Computed values

Compound  Space group  Case  Functional  Remark  Result
cubic Sc2O3  -  diffusion of interstitial tin, path: the lowest for long-range travel, charge +4  DFT-PBEsol  a rival form or path lies close; not checked against measurements  migration volume (positive if pressure raises the barrier) 9.1 Å³; slope of the migration barrier with tensile biaxial strain in the (001) plane (minimum over orientations) -191 meV/%; slope of the migration barrier with tensile biaxial strain in the (001) plane (maximum over orientations) -54 meV/%; slope of the migration barrier with tensile strain under uniaxial stress along [110] (minimum over orientations) -104 meV/%; slope of the migration barrier with tensile strain under uniaxial stress along [110] (maximum over orientations) 8 meV/%
aqueous-phase B–O bond scission by H2O, assisted by H3PO4, in the B(OH)F–OSi(OH)3 cluster model of borosilicate glass  -  3 further explicit waters, etchant at 1 mol/L, a second alternative to the lowest path found, associative path  ωB97M-V/SMD//B3LYP-D4  this method missed its lab check  Gibbs energy barrier at 25 °C (largest rise from the reactants or any minimum reached first) 58.7 kJ/mol
α-cristobalite SiO2(101) surface with a single-silanol density of 4.9 nm⁻²  -  reaction O-Ni(iPr-amd)* + H2O + H2O → O-Ni(OH)* + HiPr-amd + H2O (co-reactant's ligand exchange; following O-H* + Ni(iPr-amd)2 → O-Ni(iPr-amd)* + HiPr-amd; the grafted Ni is bonded to one O and one OH of the surface; iPr-amd = N,N'-diisopropylacetamidinato), 1.63 nm² cell  RPBE//r2SCAN+rVV10  not checked against measurements; the reference surface isn't in its lowest form; the reference surface relaxed to a lower form  co-adsorption energy of both molecules before reaction (negative if bound) -0.94 eV; reaction energy (from the separated reactants to the separated products) -0.23 eV; reaction energy (from the separated reactants to the adsorbed products, before desorption) -0.78 eV; desorption energy of both gaseous products 0.56 eV
Ru(EtCp)2 adsorbed on bare wurtzite ZnO(10-10)  -  coverage 0.54 per nm², intact  r2SCAN+rVV10  not checked against measurements  adsorption energy (negative if bound) -1.47 eV
a-InGaZnO (In:Ga:Zn = 2:3:1)  -  Ga atom (neighbours O at 1.88, 1.95, 1.97 and 2.03 Å; H at 1.58 Å; nearest metal Ga at 2.99 Å; 1.58 Å from the defect) at an O vacancy holding two H (charge 0; as two H on metals; the missing O was bonded to 1 In, 2 Ga and 1 Zn; nearest metals Ga at 2.0 Å, Ga at 2.2 Å, In at 2.3 Å, Zn at 2.8 Å and Ga at 3.4 Å)  HSE06 on r2SCAN geometries  such values missed their lab check; a learned potential made the glass; the sign means little, as η is near 1  quadrupole coupling C_Q of ⁷¹Ga -30.1 MHz; field-gradient asymmetry η 0.99
am-Ga2O3  -  Ga atom (bonded to 5 O; 2.97 Å from the defect) at interstitial H (charge -1; as a hydroxyl; nearest metals Ga at 2.4 Å, Ga at 2.4 Å, Ga at 2.5 Å, Ga at 3.0 Å and Ga at 3.2 Å)  HSE06 on r2SCAN geometries  such values missed their lab check; a learned potential made the glass; metals trap two of the electrons  quadrupole coupling C_Q of ⁷¹Ga 24.3 MHz
bare (111)-oriented platinum surface  -  ordered monolayer of the thiol C2H6S (R-SH → RS* + ½ H2, R = ethyl), 5 molecules per nm², 1 per cell  r2SCAN+rVV10 on rev-vdW-DF2 geometries  this kind of calculation missed its lab check; such changes were mostly too negative  change in work function on coating -2.36 eV
Sb monomer at a close-packed step on Cu(100)  -  -  transition-state theory on r2SCAN+rVV10  this method missed its lab check on barriers; the prefactor is assumed, and may be tenfold off  rate per path of descending the step by exchange (25 °C) 170 s⁻¹; rate per path of descending the step by exchange (100 °C) 19000 s⁻¹; rate per path of descending the step by exchange (250 °C) 4e+06 s⁻¹; rate per path of descending the step by exchange (400 °C) 7.9e+07 s⁻¹
zinc selenide (ZnSe)  -  nitrogen-for-selenium substitution (NSe), charge -1, Td symmetry, local vibrational mode: the only one, 3-fold degenerate  RPBE at r2SCAN's lattice  -  harmonic wavenumber (64-site cell, one k-point) 531 cm-1
magnesium oxide (MgO)  -  diffusion of interstitial iron, path: the lowest for long-range travel, charge 0  DFT-PBEsol  a rival form or path lies close; not checked against measurements  migration volume (positive if pressure raises the barrier) -1.4 Å³
non-crystalline Ga-Zn oxide of metal composition Ga:Zn = 1:5  -  Zn atom (bonded to 4 O; 3.38 Å from the defect) at an O vacancy holding one H (charge +1; as H on metal; the missing O was bonded to 1 Ga and 3 Zn; nearest metals Ga at 1.7 Å, Zn at 2.0 Å, Zn at 2.3 Å, Zn at 2.4 Å and Zn at 3.4 Å)  DFT (r2SCAN)  not checked against measurements; a learned potential made the glass; without the cell's charged background, about 0.2 eV higher per unit of positive charge; with the core hole its sign may differ  initial-state Zn 1s binding-energy shift (relative to its element's mean in the defect-free film) -0.04 eV; initial-state Zn 1s binding-energy shift (relative to the same atom without the defect) 0.36 eV
a-InGaZnO (In:Ga:Zn = 1:3:2)  -  Ga atom (neighbours O at 1.85, 1.86, 1.88, 1.89 and 2.33 Å; nearest metal Ga at 2.89 Å), defect-free, quenched sample 8  r2SCAN ΔSCF  not checked against measurements; a learned potential made the glass  core-level Ga 2p binding-energy shift (relative to its element's mean in the defect-free film) -0.07 eV
planar-constrained hexagonal h-Zn0.67Mg0.33O doped with Sc on 4.17% of cation sites and charge-balanced by 2.08% cation vacancies  -  stress-free, one quasi-random Zn29Mg16Sc2O48 cell  HSE06 on r2SCAN+rVV10 geometries  this method missed its lab check  theoretical band gap (counting any defect levels) 3.21 eV
non-crystalline In-Ga oxide of metal composition In:Ga = 1:1  -  In atom (bonded to 5 O; 2.80 Å from the defect) at an O vacancy (charge +2; the missing O was bonded to 3 In and 1 Ga; nearest metals In at 2.3 Å, Ga at 2.4 Å, In at 2.6 Å, In at 2.8 Å and In at 3.8 Å)  DFT (r2SCAN)  such values missed their lab check, which had only other elements; a learned potential made the glass; the sign means little, as η is near 1  quadrupole coupling C_Q of ¹¹⁵In 444 MHz; field-gradient asymmetry η 0.97
gaseous AlF(NH2)  -  name: amidofluoroaluminium  G0W0@ωB97X-D3(BJ)//ωB97X-D3(BJ)  not checked against measurements  binding energy of occupied level 1 (counted from the highest, with levels of like energy grouped) 8.8 eV; binding energy of occupied level 2 (counted from the highest, with levels of like energy grouped) 10.4 eV; binding energy of occupied level 3 (counted from the highest, with levels of like energy grouped) 14.4 eV; binding energy of occupied level 4 (counted from the highest, with levels of like energy grouped) 14.7 eV; binding energy of occupied level 5 (counted from the highest, with levels of like energy grouped) 14.7 eV; binding energy of occupied level 6 (counted from the highest, with levels of like energy grouped) 15.0 eV
the gas-phase abstraction Rh(MeCp)(chd) + NH2 → Rh(cyclo[C(CH2)CHCHCHCH])(chd) + NH3  -  chd: 1,3-cyclohexadiene  transition-state theory with Eckart tunneling on ωB97M-V//ωB97X-D3(BJ)  not checked against measurements  log10 of the reaction probability per collision (100 °C, high-pressure limit) -7.6; log10 of the reaction probability per collision (200 °C, high-pressure limit) -7.1; log10 of the reaction probability per collision (300 °C, high-pressure limit) -6.7; log10 of the reaction probability per collision (400 °C, high-pressure limit) -6.4
monoclinic Al7BN8  Cm, monoclinic  ruthenium interstitial (Ru_i), an ordered alloy  r2SCAN with HSE06 band edges  a lower state may be missing; less sure for a partly filled d or f shell; a charge may not be stable; an unsure finite-size correction; the host's gap may be too narrow  transition level above valence band (+4/+3) 0.07 eV; transition level below conduction band (+4/+3) 5.01 eV
clean TiN(100) surface  -  F atom (bonded to C; one of 2 alike) of intact adsorbed CF3, coverage 0.86 per nm²  r2SCAN+rVV10  -  bond length F-C 1.35 Å; height above the adsorbate-free surface's top heavy atom 2.9 Å
a-HfO2-coated WSe2 monolayer  -  O atom (bonded to 3 Hf at 1.98 to 2.24 Å; 2.0 Å from the defect's centre; 1.4 Å into the amorphous HfO2 from the interface) at an O vacancy (charge +2; 1.5 Å into the amorphous HfO2 from the interface) in a stack  PBEsol ΔSCF on HSE06+D3(BJ) geometries  atoms' shifts narrowly missed their lab check; one small model of the interface; includes a wider rearrangement of the stack  core-level O 1s binding-energy shift (relative to the mean line inside the amorphous HfO2 without the defect) 0.31 eV; initial-state part of the O 1s shift (relative to the mean line inside the amorphous HfO2 without the defect) 0.49 eV; final-state (screening) part of the O 1s shift (relative to the mean line inside the amorphous HfO2 without the defect) -0.18 eV
gaseous c-C4H6F2  -  name: 1,1-difluorocyclobutane  binary-encounter-Bethe (BEB) theory on G0W0 levels//ωB97X-D3(BJ)  not checked against measurements  electron energy at the peak of the ionization cross section 90 eV
Co monomer at a close-packed step on Rh(100)  -  -  transition-state theory on RPBE with PBEsol's prefactor  the same calculation in r2SCAN+rVV10 missed its lab check on barriers  rate per path of hopping along the step's foot (25 °C) 70 s⁻¹; rate per path of hopping along the step's foot (100 °C) 11000 s⁻¹; rate per path of hopping along the step's foot (250 °C) 3.8e+06 s⁻¹; rate per path of hopping along the step's foot (400 °C) 9.6e+07 s⁻¹
gaseous MoF6  -  name: molybdenum hexafluoride  binary-encounter-Bethe (BEB) theory on G0W0 levels//ωB97X-D3(BJ)  not checked against measurements  total electron-impact ionization cross section at 500 eV 6.76 Å²; total electron-impact ionization cross section at 1000 eV 4.34 Å²
O-vacancy–2H complex near the interface of a HfO2 overlayer on Si(001)  -  6.5 Å into the amorphous HfO2 from interface 1, the upper (001) face of Si against HfO2  hybrid DFT (HSE06)  one site in one model; not checked against measurements  binding energy (positive if bound) relative to 2 separate atoms of interstitial H 6.9 Å into the amorphous HfO2 (Fermi level at the CBM of Si) 1.78 eV
reaction Ir(acac)(CO)2* → Ir(CH3C(O)CC(CH3)O)(CO)2* + H* on Ir(211) precovered with 7.7 NH per nm²  -  1.82 nm² cell, acac: acetylacetonate  r2SCAN+rVV10//rev-vdW-DF2  the same calculation in rev-vdW-DF2 missed its lab check on clean surfaces' barriers; the barrier may be far too high, as the path may not begin at the reactant's lowest pose  energy of the transition state relative to the gas-phase reactant -2.18 eV; energy of the transition state less that on the clean surface, both relative to the gas 1.81 eV
Si-terminated (0001) surface of 4H-SiC with one hydrogen atom adsorbed on each terminal Si  -  F atom (bonded to Si of the surface; accepting an H bond from F) of reacted F2 (split into F (on Si) and HF (with H from the slab, with no bond to the surface)), coverage 1.02 per nm²  HSE06 ΔSCF on r2SCAN+rVV10 geometries  other products may be lower  core-level F 1s binding energy (from the vacuum level of the adsorbate-free surface, calibrated to one measured line) 691.29 eV
gaseous In(MeCp)  -  name: (methylcyclopentadienyl)indium  binary-encounter-Bethe (BEB) theory on Hartree-Fock orbitals with an ωB97M-V threshold  this method missed its lab check  peak total electron-impact ionization cross section 18.1 Å²
orthorhombic hafnium oxide (HfO2)  Pca21, orthorhombic  pair made of the oxygen self-interstitial and a silicon-for-hafnium substitution (O_i–Si_Hf), charge -2, at a 3-fold site of O, C1 symmetry, atom: the defect's Si, with 4 O as neighbours  DFT (r2SCAN)  -  single-atom (Einstein) wavenumber (stiffest axis, with all other atoms held) 586 cm-1; single-atom (Einstein) wavenumber (middle axis, with all other atoms held) 582 cm-1; single-atom (Einstein) wavenumber (softest axis, with all other atoms held) 542 cm-1
the gas-phase abstraction NbH3Cp2 + CH3 → NbH2Cp2 + CH4  -  -  ωB97M-V//ωB97X-D3(BJ)  this method missed its lab check on activation energies  activation enthalpy at 298 K (from separated reactants, doublet path) 4.4 kJ/mol
non-crystalline In-Zn oxide of metal composition In:Zn = 1:2  -  In atom (bonded to 6 O; 3.54 Å from the defect) at an O vacancy with two H 4.3 Å away (charge 0; as two H on metals; the missing O was bonded to 4 In; the metals nearest to the vacant site are In at 2.2 Å, In at 2.7 Å, In at 2.7 Å, In at 2.9 Å and Zn at 3.0 Å)  LAK on r2SCAN geometries  such values missed their lab check, which had only other elements; a learned potential made the glass; includes a lasting rearrangement of the glass  quadrupole coupling C_Q of ¹¹⁵In -123 MHz
α-Al2O3  -  pair made of a magnesium-for-aluminum substitution and a magnesium-for-aluminum substitution (MgAl–MgAl), charge -1, spin 1/2, about C1 symmetry, nucleus: O with 4 Al at 1.85 to 1.99 Å, 2.62 Å from the atom with the most spin  r2SCAN on HSE06 geometries  in a test radical the isotropic part was over 25% off the all-electron value  isotropic ¹⁷O hyperfine coupling a -2.26 MHz; axial ¹⁷O hyperfine coupling b (A∥ = a + 2b) -5.00 MHz
cubic cobalt silicide (CoSi)  P213, cubic  suspended (111)-oriented film, 0.76 nm in thickness,, 12 atomic layers, unlike faces with the top one Co-terminated and cut 0.71 Å above the next Si layer, with 3 O atoms/nm² adsorbed in an ordered layer on the top face  PBEsol on rescaled r2SCAN geometries  functionals differ widely on its moments; another spin state competes  density of states at the Fermi level (per atom of the conductor) 0.801 states/(eV atom)
gaseous Bi(OtBu)3  -  name: tris(tert-butoxo)bismuth  binary-encounter-Bethe (BEB) theory on G0W0 levels//ωB97X-D3(BJ)  not checked against measurements  electron energy at the peak of the ionization cross section 74 eV